DFT results

the gas-phase dissociative ionization e⁻ + n-Si4H10 → SiH3SiHSiH2SiH3 + H⁺ + 2 e⁻, parent molecule: tetrasilane | B2GP-PLYP-D3(BJ)//ωB97X-D3(BJ) (remark: not checked against measurements) | thermochemical threshold energy at 0 K 17.13 eV
the gas-phase ion-pair formation e⁻ + AlMe(NEtMe) → AlMe⁺ + NEtMe⁻ + e⁻ | PBE0-D3(BJ)//ωB97X-D3(BJ) (remark: not checked against measurements) | thermochemical threshold energy at 0 K 9.52 eV
gas-phase ion-pair formation e⁻ + TiCpBr3 → TiBr3⁻ + Cp⁺ + e⁻ | B2GP-PLYP-D3(BJ)//ωB97X-D3(BJ) (remark: not checked against measurements) | thermochemical threshold energy at 0 K 9.65 eV
the gas-phase dissociative electron attachment e⁻ + La(iPrCp) → La⁻ + iPrCp | PBE0-D3(BJ)//ωB97X-D3(BJ) (remark: not checked against measurements; a ground state's spin is unsure; an atom's spin-orbit lowering may be too small) | thermochemical threshold energy at 0 K 3.62 eV
gas-phase dipolar dissociation e⁻ + IrF3(NH2) → IrF3⁻ + NH2⁺ + e⁻ | ωB97M-V//ωB97X-D3(BJ) (remark: not checked against measurements; a ground state's spin is unsure) | thermochemical threshold energy at 0 K 11.20 eV
e + MoOF → O + MoF+ + 2e (dissociative ionization, gas phase) | B2GP-PLYP-D3(BJ)//ωB97X-D3(BJ) (remark: not checked against measurements) | thermochemical threshold energy at 0 K 14.57 eV
the gas-phase dissociative ionization e⁻ + Sb(vinyl) → Sb + C2H3⁺ + 2 e⁻ | ωB97M-V//ωB97X-D3(BJ) (remark: not checked against measurements) | thermochemical threshold energy at 0 K 10.97 eV
the gas-phase dissociative ionization e⁻ + AsOF2 → AsOF⁺ + F + 2 e⁻ | CCSD(T)//ωB97X-D3(BJ) (remark: not checked against measurements) | thermochemical threshold energy at 0 K 13.82 eV